DFT results

Within PBEsol on r2SCAN+rVV10 geometries, a polar o-phase (Pca21) Hf0.5Zr0.5O2 (001) film with 6 layers of metal ions and vacuum on both sides (c is the polar axis, cation planes alternate between Hf and Zr, added ion pairs (H⁺ on the negative surface, OH⁻ on the positive), 1 per 1×2 cell of 53 Å²) (remark: not checked against measurements; includes the effect of the field from its faces' net charge; rough, as the bare film leaves this phase) is found to have an energy change from the bare film (per pair of charges put on the faces, taking up H2O, negative if favorable) of 0.060 eV.

Within r2SCAN on r2SCAN+rVV10 geometries, a free-standing (101) film of 6 cation layers cut from polar orthorhombic (Pca21) ZrO2 (polar axis c, with 1 × (F⁻ added on the positive face and O replaced by F on the negative face) per 37 Å² cell) (remark: not checked against measurements; the bare film is only metastable) is found to have an energy change from the bare film (per pair of charges put on the faces, taking up HF and giving off H2O, negative if favorable) of -3.804 eV.

Within r2SCAN on r2SCAN+rVV10 geometries, a polar o-phase (Pca21) HfO2 (101) film with 4 layers of metal ions and vacuum on both sides (polar axis ∥ c, H2O adsorbed on both sides (3 per side per 36 Å² cell), the positive side losing 1 H⁺ per cell to the negative side) (remark: not checked against measurements; the bare film is only metastable) is found to have an energy change from the bare film (per cell, taking up H2O, negative if favorable) of -9.520 eV.